Simulation summary

r2SCAN-D4/SMD//B3LYP-D4 predicts that the aqueous Si(SiH3)3-H + HF2⁻ reaction (Si-H cleavage, Si cluster model) (associative attack at 1 molar etchant, with 3 more water molecules included explicitly) (remark: this method missed its lab check; the change with temperature is unreliable) has a log10 of the pseudo-first-order Eyring rate constant per bond in s⁻¹ at 80 °C and 1 mol/L etchant of 0.5.